Simulation summary

IrNi2MgO6 (R3, no. 146) by r2SCAN+U => main component Vzz of the EFG tensor at Ir 4.43 ×10²¹ V/m², EFG asymmetry parameter η at the Ir site 0.00
UAu2Sn (I4/mmm), 197Au Mössbauer spectrum by r2SCAN => quadrupole splitting (QS) at the Au site -0.14 mm/s, main component Vzz of the EFG tensor at Au -1.33 ×10²¹ V/m², EFG asymmetry parameter η at the Au site 0.09
AuBaSe3 (P21/m, no. 11), free holes by r2SCAN+SOC (remark: The undoped crystal's own electrons and holes change the coefficient by 10 μV/K or more up to 10²¹ per cm³ at 300 K, up to 10²¹ at 600 K and up to 10²¹ at 900 K, and the second set's often at heavier doping and lower temperature too. Those values, of which some even have their sign reversed, hang on the overlap, and on giving electrons and holes the same relaxation time. r2SCAN can close a real gap. HSE06 gives these bands no gap) => absolute Seebeck coefficient S(T = 300 K) at doping level N = 1e+20 cm⁻³ 0 μV/K, absolute Seebeck coefficient S(T = 300 K) at doping level N = 1e+21 cm⁻³ -3 μV/K
Ta2O5 (Cm), W on Ta's site, site 2a at 0.48 0 0.45 by r2SCAN with HSE06 band edges => ZPL position for hole capture by a center of charge 0 3.74 eV